First-principles data

With r²SCAN+rVV10, we obtain for zinc blende GaN with Zn on 12.5% of the cation sites and Ge on 12.5% of the cation sites (stress-free, one quasi-random Ga36Zn6Ge6N48 cell) an average Bader charge of Ga of 1.66 e, an average Bader charge of Ge of 2.06 e, an average Bader charge of Zn of 1.11 e and an average Bader charge of N of -1.64 e. Calculations on Be/Ge co-substituted GaN in the layered hexagonal phase, kept flat, with cation-site fractions of 25% and 25%, respectively (stress-free, one quasi-random Ga24Be12Ge12N48 cell) with r²SCAN+rVV10 yield an average Bader charge of Ga of 1.69 e, an average Bader charge of Be of 1.74 e, an average Bader charge of Ge of 2.08 e and an average Bader charge of N of -1.80 e. Calculations on antipolar orthorhombic (Pbca) ZrO2 with Ga on 12.5% of the cation sites and compensating vacancies on 3.12% of the O sites (clamped to the polar phase's (001) plane at +2% biaxial strain, in its own lowest orientation, one quasi-random Zr28Ga4O62 cell) with r²SCAN+rVV10 yield an average Bader charge of Ga of 1.99 e, an average Bader charge of Zr of 2.68 e and an average Bader charge of O of -1.34 e.